O-covered Ir(111) (0.25 ML, fcc sites, 2×2), surface Ir atom (bonded to 9 Ir, and to C and Cr of the adsorbate; 1.2 Å below the adsorbate-free surface's top heavy atom) beside reacted Cr(CO)6 (split into C4CrO4 (on Ir), CO2 (with O from the slab, with no bond to the surface) and CO (on Ir)), 0.98 nm⁻² coverage | PBEsol ΔSCF on r²SCAN+rVV10 geometries (remark: its lab check passed, but had no case like this; other products may be lower) | core-level Ir 4f7/2 binding energy (from the Fermi level, calibrated to one measured line): 60.73 eV | core-level Ir 4f7/2 binding-energy shift (relative to the substrate's own line): -0.07 eV